Calculated properties

| Formula | System | Functional | Remark | log10 of net reaction events per site per second at 150 °C, disregarding competing reactions | log10 of net reaction events per site per second at 250 °C, disregarding competing reactions | log10 of net reaction events per site per second at 350 °C, disregarding competing reactions |
|---|---|---|---|---|---|---|
| pristine Ru(0001) | reaction [C7H5O]* + HfCl4 → Cl* + [C7H5O]HfCl3* at a full inhibitor layer of benzaldehyde (bound by benzaldehyde → C7H5O* + ½ H2; 2.5 per nm²), in-plane cell area 1.57 nm², pressure of the gas 10 Pa | transition-state theory on r2SCAN+rVV10 | not checked against measurements; an unconfirmed saddle; the product can fall back, so it assumes a further step that takes 1 s; with estimated vibrations | -0.1 | -0.6 | -2.6 |
| amorphous Si3N4 with 4.3×10¹⁴ cm⁻² NH2 and 4.3×10¹⁴ cm⁻² NH | reaction [C11H19O2]* + Mo(CO)6 → [C11H19O2]Mo(CO)5* + CO at a full inhibitor layer of 2,2,6,6-tetramethyl-3,5-heptanedione (enol) (bound by Hthd + NH2* → C11H19O2* + NH3; 1.7 per nm²), less one molecule per cell,, in-plane cell area 1.16 nm², pressure of the gas 10 Pa | transition-state theory on r2SCAN+rVV10 | not checked against measurements; its edge-sharing tetrahedra may be unusually reactive; one patch of a glass that a learned potential made; the reference layer relaxed to a lower form; the slab has a lower form; with estimated vibrations | -13.2 | -10.8 | -9.1 |